OH-terminated α-cristobalite SiO2(101), 4.9 single SiOH/nm², reaction O-Co(C5H5)* + H2S → O-Co(SH)* + CpH (co-reactant's ligand exchange; following O-H* + CoCp2 → O-Co(C5H5)* + CpH; the grafted Co is bonded to one O and one OH of the surface), 1.63 nm² supercell by ωB97M-V//r2SCAN+rVV10 (remark: r2SCAN+rVV10 missed its lab check on barriers; a higher saddle may lie on the way; a spin crossing wasn't calculated; its electronic state is in doubt; the reference surface isn't in its lowest form) -> transition state energy with respect to the isolated reactants 0.39 eV
(111) surface of silicon with one F atop every top-layer Si atom, etch step (*Si)3SiF + NF3(g) → (*Si)2SiF2 + *Si(NF2) (NF3 breaking the Si-Si back bond), 1.15 nm² supercell by HSE06-D3(BJ)//r2SCAN+rVV10 with a ωB97M-V cluster correction (remark: r2SCAN+rVV10 missed its lab check on barriers; a lower path may exist; a structure isn't fully relaxed; the path was followed in a higher electronic state; the saddle covers only part of the step) -> TS energy relative to separated reactants 1.06 eV